1. Ti3Pt3SnSi2 (Imm2, No. 44): BEEF-vdW heat of formation -0.79 eV atom⁻¹
2. V2Pd (Fmmm): rev-vdW-DF2 heat of formation -0.15 eV atom⁻¹